## wurtzite ZnO with Mg on 50% of the cation sites, (0001) film at +2% biaxial strain, one quasi-random Zn24Mg24O48 cell, single domain
r2SCAN+rVV10 results
clamped-ion term e33^(0): -0.30 C m⁻²
internal-strain term of e33: 2.38 C m⁻²
clamped-ion elastic modulus C33: 252 GPa

## an isolated pair of neutral Cl and I atoms, lowest electronic state found, head-on collision, by centre-of-mass energy
scalar-relativistic ωB97M-V results
remark: not checked against measurements
closest-approach distance at 1 eV: 1.866 angstrom
closest-approach distance at 3 eV: 1.787 angstrom
closest-approach distance at 10 eV: 1.625 angstrom
closest-approach distance at 30 eV: 1.414 angstrom
closest-approach distance at 100 eV: 1.130 angstrom
closest-approach distance at 300 eV: 0.847 angstrom

## unsupported (111) nanosheet comprising 2 cationic layers of orthorhombic Pca21-Hf0.5Zr0.5O2, c-axis polarization, plane-by-plane Hf/Zr alternation, 1 extra F⁻ on the + surface and as many F in place of O on the − surface per 45 Å² cell
r2SCAN+rVV10 results
remark: not checked against measurements
⟨M–O⟩ bond length of 4-coordinated O at the positive polar (P⁺) termination: 2.18 angstrom
average Bader charge of O_4c on the P+ surface: -1.35 e

## monoclinic IGZO (space group P2/m, monoclinic), Sn-F pair (Sn(Ga)–F(i)), Ga and Zn ordered in rows, charge +1, spin 1/2, about Cs symmetry, nucleus: Ga with 4 O at 1.81 to 1.86 Å, 1.81 Å from the atom with the most spin
DD-PBE0 on HSE06 geometries results
e²qQ/h for ⁶⁹Ga: 17.4 MHz
Voronoi spin population of the atom: -0.010 electrons

## pre-reaction complex of the gas-phase insertion GeH4 + GeH2 → GeH3GeH3, S = 0
PBE0-D3(BJ)//ωB97X-D3(BJ) results
remark: not checked against measurements
H(298 K) − ΣH(free reactants, 298 K): -47.4 kJ/mol

## Mo (space group Im-3m), Nb migration by the vacancy mechanism, on Mo's site, paired with a vacancy of Mo
DFT-r2SCAN results
remark: not checked against measurements
E_m (3D): 1.36 eV
maximum saddle-point energy of the dopant-moving jumps, with the lowest dopant–vacancy pair as zero: 1.15 eV
solute–vacancy binding energy (positive = attractive): -0.02 eV

## Si4O5N2 in the amorphous state, reaction Si-O + NH3 → Si-NH2 + H-O of one molecule with one Si-O bond, attack on Si bonded to 3 O and 1 N, cleaving one typical 1.62 Å bond to O that bridges 2 Si at 124°
PBE0-D3(BJ) on r2SCAN+rVV10 geometries results
remark: barely checked against measurements; a learned potential made the glass; probably about 0.2 eV too low, to judge by coupled cluster on molecules; the attacked bond doesn't fully break
transition-state energy relative to the gas-phase molecule and pristine glass: 2.24 eV
reaction barrier measured from the molecule's most stable state beside the bond: 2.50 eV

## bare α-Al2O3 (0001) substrate, surface Al atom (bonded to 3 O, and to F of the adsorbate; 0.2 Å above the adsorbate-free surface's top heavy atom) beside intact adsorbed SF6, θ = 0.73 nm⁻²
r2SCAN+rVV10 results
d_Al-O: 1.70 angstrom
surface–adsorbate Al–F bond length: 2.03 angstrom

## the gas-phase dissociative electron attachment e⁻ + SiH2Et2 → SiH2Et + C2H5⁻
ωB97M-V//ωB97X-D3(BJ) results
remark: not checked against measurements
thermodynamic energy threshold E_thr at 0 K: 3.93 eV

## the reaction 12 CoSi2(s) + Co(Me-amd)2(g) → Si3N4(s) + 13 CoSi(s) + 8 SiC(s) + 9 H2(g), Me-amd: N,N'-dimethylacetamidinate
RPBE//rev-vdW-DF2 results
remark: this method missed its lab check, putting depositions too far uphill
electronic energy of reaction: -7.06 eV
ΔG_rxn (200 °C, each gas at 1 bar): -12.00 eV
ΔG_rxn (300 °C, each gas at 1 bar): -12.64 eV
ΔG_rxn (400 °C, each gas at 1 bar): -13.27 eV

## an extra Mo atom in amorphous Zr2Al2O7, charge +1, Fermi level at mid-gap, mean over cells' lowest sites
PBEsol on r2SCAN geometries results
remark: not checked against measurements; a learned potential made the glass
dissolution energy relative to bulk Mo: 2.39 eV
formation energy with μ_Mo set to the energy of an isolated Mo atom: -4.73 eV

## amorphous Ga-Zn oxide (Ga:Zn = 5:1), Ga atom (bonded to 5 O; 2.50 Å from the defect) at an O vacancy holding two H (charge +2; as one H on metal and a hydroxyl; the missing O was bonded to 3 Ga; nearest metals Ga at 1.8 Å, Ga at 1.9 Å, Ga at 2.2 Å, Ga at 3.4 Å and Ga at 3.7 Å)
DFT-r2SCAN results
remark: not checked against measurements; a learned potential made the glass; without the cell's charged background, about 0.2 eV higher per unit of positive charge; with the core hole its sign may differ
ΔE_B(Ga 1s, initial state) with respect to the pristine-film Ga average: -0.37 eV
initial-state contribution to the Ga 1s binding energy shift, referenced to the same atom with no defect present: 0.48 eV